Simulation summary

FeIrSe3 (Cmc21) was studied in SevenNet-l3i5 (machine-learned potential), where its average volume per atom equals 17 A^3/atom.
CsClF2 (P63/mmc) was studied in WC, where its average volume per atom equals 30 A^3/atom.
Within DFT-PBEsol, IrCuAl2 (Cmme) (ε_[010] = -0.8%, uniaxial) is found to have an average volume per atom of 13 A^3/atom.
Within EAM (force field), Co3PtCu (R3m) (under 5 GPa pressure) is found to have an average volume per atom of 12 A^3/atom.
SrIrRu (Imma) was studied in SevenNet-0 (machine-learned potential), where its average volume per atom equals 20 A^3/atom.
Cu4In3Sn3 (P3m1) was studied in PET-OMat-S (machine-learned potential), where its average volume per atom equals 21 A^3/atom.
Ni2AuCuIn2 (P-6m2) was studied in DFT (LDA), where its average volume per atom equals 15 A^3/atom.
Within DFT-HSE06, Na2InGaTe4 (Amm2) is found to have an average volume per atom of 36 A^3/atom.
Within DFT-PBEsol, ZrTi2V6 (C2/m) is found to have an average volume per atom of 15 A^3/atom.
Ti4InPbN2 (P-6m2) (-3.6% biaxial strain parallel to (0001)) was studied in DFT-PBEsol, where its average volume per atom equals 14 A^3/atom.
CaCdPH (P63mc) (+2% biaxial strain in the (0001) plane) was studied in DFT-PBEsol, where its average volume per atom equals 19 A^3/atom.
Within DFT-PBEsol, ScAuSnS4 (Imma) is found to have an average volume per atom of 21 A^3/atom.
Within MACE-MPA-0+D3(BJ) (machine-learned potential), MgCdSn4O6 (Pm) is found to have an average volume per atom of 17 A^3/atom.
Within DFT-PBEsol, Ta3Ru (P4/mmm) (+1.5% biaxial strain parallel to (001)) is found to have an average volume per atom of 17 A^3/atom.
C2Cl16Si6 (P-1) (under 3 GPa pressure) was studied in r2SCAN+rVV10, where its average volume per atom equals 21 A^3/atom.
La4AsSe2S (Fmmm) was studied in DFT-PBEsol, where its average volume per atom equals 27 A^3/atom.